[PBEsol] AlBNP [P3m1], Sn substituting for Al, 1 in 9: lattice constant a = 3.176 angstrom, unit cell dimension c = 5.364 angstrom, average distance from the impurity site to the 3 nearest atoms = 2.135 angstrom, change in average atomic volume = 2.436 %
[r2SCAN] orthorhombic CsCu2I3 [No. 63], neutral I vacancy (V_I) (4-fold site), 24-atom host supercell: net spin magnetization integrated over the cell = 1 Bohr magnetons, largest on-site spin moment = 0.064 Bohr magnetons
[MACE-MPA-0 (machine-learned potential)] monoclinic PdPtSi2 [No. 11], (010) face, 5.3-Å-thick slab: surface energy σ = 1.38 J/m²
[vdW-DF-cx] rhombohedral HfMnO3 [No. 161]: largest on-site spin moment = 4.390 Bohr magnetons
[MACE-MPA-0 (machine-learned potential)] Rb3Ge3Br2ClI6 [Cm]: ω_max(Γ) of the simulation cell = 273.4 1/cm
[PBEsol] orthorhombic BaSi [No. 63], (001) face, 10.2-Å-thick slab: WF = 2.56 eV
[PBEsol] 2H-CSi, (10-10) face, 16.0 Å film with H-terminated surfaces: surface formation energy with respect to the bulk and H2 molecules = -0.002 J/m²
[PBE] wurtzite SiGe [P63mc], (11-20) surface, 7.9 Å film, hydrogen-capped: CBM depth below vacuum = 3.11 eV